Simulation summary

DFT (PBEsol) run on LaMnSi (space group P4/nmm), (100) surface, 4.0 Å film finished: total magnetic moment per atom = 0.57 μB per atom